Computed values

- tetragonal CaSrHf2O6 (No. 123), P = 12 GPa: LDA volume 12.6 Å³ per atom
- W2MoN3 (Amm2), +3% biaxial strain in the (010) plane: BLYP volume 11.2 Å³ per atom
- InSbSeTe2, ultrathin sheet: HSE03 computed direct gap Eg,dir 1.048 eV
- Fe3Ni2 (P4/mmm), -2.4% biaxial strain in the (001) plane: PET-OMat-S (machine-learned potential) strain energy 9.937 meV/atom, mean biaxial stress (tension positive) -5.037 GPa
- TiSnSe4, ultrathin sheet, biaxially strained in plane by -1%: PBEsol work function φ 5.67 eV
- hcp Nb: PET-MAD-S 1.6 (machine-learned potential) energy relative to bcc 308.7 meV/atom
- cubic NaLuZr2O6 (No. 225), with the lattice vectors of NaLaZr2O6: PBE computed Eg 2.09 eV
- Sn5Ge7 (P3): PBEsol (remark: doubtful: it includes the strain energy of another functional's geometry) ΔHf 0.07 eV per atom
- Li5AgO2S (P4/mmm): optB88-vdW elastic constant C33 102.0 GPa, elastic constant C44 8.99 GPa
- rhombohedral B2NP (No. 160), +1% (0001) biaxial strain: GFN1-xTB (tight binding) volume 9.1 Å³ per atom
- trigonal VWTaC3 (No. 156): PBE near-Fermi-level density of states (DOS, window half-width ≈ 0.2 eV) 0.481 states/eV per atom
- monoclinic AlB2N3 (No. 8), +2.4% (001) biaxial strain: rev-vdW-DF2 unit-cell parameter a 4.751 Å, b lattice parameter 8.132 Å, c lattice constant 3.191 Å, theoretical density 2.723 g/cc, mean nearest-neighbor separation 1.547 Å, minimum first-shell coordination distance d_min of Al 1.865 Å